First-principles data

r2SCAN+D3(BJ) predicts that As at the N position (As_N) (next to 4 Sc and 2 Y) in Y2Sc3InN6 (space group P2/m, no. 10) (substitution level 1/12) has a substitutional energy of 3.57 eV.
r2SCAN meta-GGA gives TiMo2GaC2 (space group P63/mmc, no. 194) a density of electronic states g(E) within roughly 0.4 eV on either side of the Fermi level of 0.420 states/eV per atom.
r2SCAN meta-GGA predicts that the (100) facet of LuAu3 (space group Pmmn, no. 59) (t_film = 7.4 Å) has a γ_surf of 1.07 J/m2.
MACE-MPA-0 (machine-learned potential) gives K2TeBr4I2 (space group C2/m, no. 12) a V/N of 41.4 Å³ per atom.
SevenNet-l3i5 (machine-learned potential) predicts that BaPtGa2 (space group R-3m, no. 166) has a bulk modulus B of 62 GPa.
MACE-MPA-0 (machine-learned potential) predicts that Te at the As position (Te_As) in In3AlN3As (space group Pm, no. 6) (substitution level 1/4) has a substitutional energy of 0.43 eV.
HSE06 hybrid DFT predicts that the (110) facet of HfAgCuIn (space group F-43m, no. 216) (t_film = 6.9 Å) has a density of electronic states g(E) within roughly 0.2 eV on either side of the Fermi level of 0.530 states/eV per atom.
r2SCAN meta-GGA gives hcp Al (space group P63/mmc, no. 194) a density of electronic states g(E) within roughly 0.4 eV on either side of the Fermi level of 0.404 states/eV per atom.